{"formula": "CoFe5Ni4", "sg": "P4/mmm", "xc": "HSE12s", "net moment [μB/atom]": 2.2}
{"formula": "Mn2Ga2Se5", "sg": "P-3m1", "case": "sheet, 2 layers", "xc": "r2SCAN+rVV10", "remark": "not the ground state", "net moment [μB/atom]": 1.1}
{"formula": "La2Co2GeSi", "sg": "P4mm", "xc": "DFT-r2SCAN", "net moment [μB/atom]": 0.2}
{"formula": "monoclinic ferric arsenate", "xc": "vdW-DF", "remark": "not the ground state", "net moment [μB/atom]": 0.8}
{"formula": "Al4Pt2Ti", "sg": "R-3m", "case": "(10-11) facet, d_slab = 10.9 Å", "xc": "HSE12s", "net moment [μB/atom]": 0.2}
{"formula": "AmF2O2Rb", "sg": "R-3m", "xc": "DFT-HSE06", "net moment [μB/atom]": 0.7}
{"formula": "Co3O8Tl2", "sg": "C2/m", "xc": "WC", "net moment [μB/atom]": 0.1}
{"formula": "Co5Cr3", "sg": "Cmmm", "xc": "PBEsol+SOC", "net moment [μB/atom]": 0.0}
{"formula": "BaEuTi2O5", "sg": "I4mm", "xc": "DFT-HSE06", "net moment [μB/atom]": 0.8}
{"formula": "Co4Ni4Pt", "sg": "I4/mmm", "case": "(1 1 0) facet, d_slab = 10.6 Å", "xc": "DFT-PBEsol", "net moment [μB/atom]": 1.1}
{"formula": "Mn3Sb", "case": "(111) slab, ~9 Å thick", "xc": "DFT (LDA)", "net moment [μB/atom]": 1.4}
{"formula": "Ti6Al2C", "sg": "Fm-3m", "case": "(111) surface, 4.7 Å film", "xc": "DFT-HSE06", "net moment [μB/atom]": 0.9}
{"formula": "B1 plutonium monoantimonide", "case": "(0 0 1) facet, d_slab = 6.2 Å", "xc": "PBEsol+SOC", "net moment [μB/atom]": 2.3}
{"formula": "Co2Ni2Ru3", "sg": "Cm", "xc": "DFT-HSE06", "net moment [μB/atom]": 1.1}
{"formula": "Sb3Se8V", "sg": "R-3m", "case": "2D form, layer count 1", "xc": "rVV10", "net moment [μB/atom]": 0.1}
{"formula": "Cl6Cr2In", "sg": "P-31m", "xc": "DFT-PBEsol", "net moment [μB/atom]": 0.8}
{"formula": "GdCuOSe", "sg": "P4/nmm", "case": "(100) surface, 3.9 Å film", "xc": "DFT-r2SCAN", "net moment [μB/atom]": 1.8}
{"formula": "Al5Co", "sg": "P-3m1", "xc": "v2-sregTM", "net moment [μB/atom]": 0.1}
{"formula": "CoFe6", "case": "(11-20) slab, ~10 Å slab cut parallel to {321} of the cubic parent structure, with Ru occupying the outermost Fe sites", "xc": "DFT-PBEsol", "net moment [μB/atom]": 2.0}
{"formula": "NpOS", "sg": "P4/nmm", "case": "(100) surface, 9.4 Å film", "xc": "PBEsol+SOC", "remark": "doubtful: the cells may be in different spin or electronic states, so their differences needn't come from the stated change", "net moment [μB/atom]": 0.9}
{"formula": "lead iron tantalate", "sg": "I4/m", "case": "(1 0 0) facet, d_slab = 5.6 Å", "xc": "DFT-HSE06", "remark": "not the ground state", "net moment [μB/atom]": 0.5}
{"formula": "CoO6Pt2", "sg": "P-31m", "xc": "HISS", "net moment [μB/atom]": 0.6}
{"formula": "Mg2MnSe3", "sg": "Imm2", "case": "(1 0 0) facet, d_slab = 4.2 Å", "xc": "DFT-r2SCAN", "remark": "not the ground state", "net moment [μB/atom]": 0.8}
{"formula": "Co2Ge2Pd", "sg": "P4/mbm", "case": "(1 0 0) facet, d_slab = 6.8 Å", "xc": "DFT (LDA)", "net moment [μB/atom]": 0.2}
{"formula": "CoFe3Mn", "sg": "Cmmm", "case": "(0 1 0) facet, d_slab = 9.9 Å", "xc": "DFT-r2SCAN", "net moment [μB/atom]": 2.7}
{"formula": "Fe2MnNi", "sg": "P3m1", "xc": "MS0", "net moment [μB/atom]": 2.5}
{"formula": "CoFeNi2Pt4", "sg": "I4/mmm", "case": "(1 0 0) facet, d_slab = 3.8 Å", "xc": "DFT-HSE06", "remark": "doubtful: the cells may be in different spin or electronic states, so their differences needn't come from the stated change", "net moment [μB/atom]": 1.2}
{"formula": "CrLiSe2", "sg": "P-3m1", "xc": "HISS", "net moment [μB/atom]": 0.8}
{"formula": "Co2Pd2Ni", "sg": "I4mm", "case": "(110) surface, 3.7 Å film", "xc": "DFT-PBEsol", "net moment [μB/atom]": 1.1}
{"formula": "TbIrSi3", "sg": "I4mm", "xc": "DFT-HSE06", "remark": "doubtful: the run may have ended in a false, metastable or unconverged electronic or spin state", "net moment [μB/atom]": 1.2}
{"formula": "Br6Na3V", "sg": "C2", "case": "(1 0 0) facet, d_slab = 6.7 Å", "xc": "DFT-PBEsol", "net moment [μB/atom]": 0.2}
{"formula": "Fe6Ge6Mn", "sg": "P6/mmm", "case": "(10-11) facet, d_slab = 3.8 Å", "xc": "DFT-PBEsol", "net moment [μB/atom]": 1.0}